| formula | space group | method | remark | result |
|---|---|---|---|---|
| La2SbSe | P4/mmm | PBEsol | - | resistivity times mean free path, ρλ (mean over directions) 21.78 10⁻¹⁶ Ω m²; resistivity times mean free path, ρλ (in the basal plane) 22.24 10⁻¹⁶ Ω m²; resistivity times mean free path, ρλ (along c) 20.93 10⁻¹⁶ Ω m²; Poisson's ratio (Hill average) 0.273; longitudinal speed of sound in a polycrystal 4.160 km/s; transverse speed of sound in a polycrystal 2.324 km/s |
| YLaSiSe | #160 | PBEsol | - | resistivity times mean free path, ρλ (mean over directions) 50.13 10⁻¹⁶ Ω m²; resistivity times mean free path, ρλ (in the basal plane) 41.78 10⁻¹⁶ Ω m²; resistivity times mean free path, ρλ (along c) 83.51 10⁻¹⁶ Ω m²; Poisson's ratio (Hill average) 0.281; longitudinal speed of sound in a polycrystal 4.635 km/s; transverse speed of sound in a polycrystal 2.560 km/s |
| Ga2ZnZr | #123 | PBEsol | - | resistivity times mean free path, ρλ (mean over directions) 13.86 10⁻¹⁶ Ω m²; resistivity times mean free path, ρλ (in the basal plane) 14.05 10⁻¹⁶ Ω m²; resistivity times mean free path, ρλ (along c) 13.49 10⁻¹⁶ Ω m²; Poisson's ratio (Hill average) 0.238; longitudinal speed of sound in a polycrystal 5.260 km/s; transverse speed of sound in a polycrystal 3.083 km/s |
| GaZnIr2 | #123 | PBEsol | - | resistivity times mean free path, ρλ (mean over directions) 11.21 10⁻¹⁶ Ω m²; resistivity times mean free path, ρλ (in the basal plane) 10.95 10⁻¹⁶ Ω m²; resistivity times mean free path, ρλ (along c) 11.77 10⁻¹⁶ Ω m²; Poisson's ratio (Hill average) 0.309; longitudinal speed of sound in a polycrystal 4.922 km/s; transverse speed of sound in a polycrystal 2.588 km/s |
| AgMoHf2 | #123 | PBEsol | - | resistivity times mean free path, ρλ (mean over directions) 10.16 10⁻¹⁶ Ω m²; resistivity times mean free path, ρλ (in the basal plane) 10.34 10⁻¹⁶ Ω m²; resistivity times mean free path, ρλ (along c) 9.819 10⁻¹⁶ Ω m²; Poisson's ratio (Hill average) 0.338; longitudinal speed of sound in a polycrystal 4.084 km/s; transverse speed of sound in a polycrystal 2.019 km/s |
| RuWSi2 | #187 | PBEsol | - | resistivity times mean free path, ρλ (mean over directions) 13.50 10⁻¹⁶ Ω m²; resistivity times mean free path, ρλ (in the basal plane) 11.17 10⁻¹⁶ Ω m²; resistivity times mean free path, ρλ (along c) 23.16 10⁻¹⁶ Ω m²; Poisson's ratio (Hill average) 0.351 |
| InPdAuLa | #160 | PBEsol | - | resistivity times mean free path, ρλ (mean over directions) 12.68 10⁻¹⁶ Ω m²; resistivity times mean free path, ρλ (in the basal plane) 10.87 10⁻¹⁶ Ω m²; resistivity times mean free path, ρλ (along c) 19.04 10⁻¹⁶ Ω m²; Poisson's ratio (Hill average) 0.347; longitudinal speed of sound in a polycrystal 3.373 km/s; transverse speed of sound in a polycrystal 1.634 km/s |
| AuCuBa2 | #160 | PBEsol | - | resistivity times mean free path, ρλ (mean over directions) 32.34 10⁻¹⁶ Ω m²; resistivity times mean free path, ρλ (in the basal plane) 29.79 10⁻¹⁶ Ω m²; resistivity times mean free path, ρλ (along c) 39.02 10⁻¹⁶ Ω m²; Poisson's ratio (Hill average) 0.315; longitudinal speed of sound in a polycrystal 2.222 km/s; transverse speed of sound in a polycrystal 1.155 km/s |
| Au2RhBa | #166 | PBEsol | - | resistivity times mean free path, ρλ (mean over directions) 15.31 10⁻¹⁶ Ω m²; resistivity times mean free path, ρλ (in the basal plane) 11.22 10⁻¹⁶ Ω m²; resistivity times mean free path, ρλ (along c) 56.71 10⁻¹⁶ Ω m²; Poisson's ratio (Hill average) 0.321 |
| Zn2PdMo | #123 | PBEsol | - | resistivity times mean free path, ρλ (mean over directions) 8.704 10⁻¹⁶ Ω m²; resistivity times mean free path, ρλ (in the basal plane) 8.417 10⁻¹⁶ Ω m²; resistivity times mean free path, ρλ (along c) 9.343 10⁻¹⁶ Ω m²; Poisson's ratio (Hill average) 0.349; longitudinal speed of sound in a polycrystal 5.170 km/s; transverse speed of sound in a polycrystal 2.493 km/s |
| AuPtSc | #107 | PBEsol | - | resistivity times mean free path, ρλ (mean over directions) 12.94 10⁻¹⁶ Ω m²; resistivity times mean free path, ρλ (in the basal plane) 14.57 10⁻¹⁶ Ω m²; resistivity times mean free path, ρλ (along c) 10.58 10⁻¹⁶ Ω m²; Poisson's ratio (Hill average) 0.373 |
| TiAu2Cu | P4mm | PBEsol | - | resistivity times mean free path, ρλ (mean over directions) 14.50 10⁻¹⁶ Ω m²; resistivity times mean free path, ρλ (in the basal plane) 14.34 10⁻¹⁶ Ω m²; resistivity times mean free path, ρλ (along c) 14.84 10⁻¹⁶ Ω m² |
| Zn2PdBa | #160 | PBEsol | - | resistivity times mean free path, ρλ (mean over directions) 13.03 10⁻¹⁶ Ω m²; resistivity times mean free path, ρλ (in the basal plane) 11.12 10⁻¹⁶ Ω m²; resistivity times mean free path, ρλ (along c) 19.88 10⁻¹⁶ Ω m²; Poisson's ratio (Hill average) 0.341; longitudinal speed of sound in a polycrystal 3.402 km/s; transverse speed of sound in a polycrystal 1.673 km/s |
| AgSrO2 | #123 | PBEsol | - | resistivity times mean free path, ρλ (mean over directions) 21.18 10⁻¹⁶ Ω m²; resistivity times mean free path, ρλ (in the basal plane) 14.28 10⁻¹⁶ Ω m²; resistivity times mean free path, ρλ (along c) 651.7 10⁻¹⁶ Ω m²; Poisson's ratio (Hill average) 0.287; longitudinal speed of sound in a polycrystal 5.208 km/s; transverse speed of sound in a polycrystal 2.848 km/s |
| LaScCu2 | P4/mmm | PBEsol | - | resistivity times mean free path, ρλ (mean over directions) 9.722 10⁻¹⁶ Ω m²; resistivity times mean free path, ρλ (in the basal plane) 8.706 10⁻¹⁶ Ω m²; resistivity times mean free path, ρλ (along c) 12.68 10⁻¹⁶ Ω m²; Poisson's ratio (Hill average) 0.317; longitudinal speed of sound in a polycrystal 4.198 km/s; transverse speed of sound in a polycrystal 2.173 km/s |
| Si2GeC | #8 | PBEsol | doubtful | resistivity times mean free path, ρλ (mean over directions) 9.291 10⁻¹⁶ Ω m² |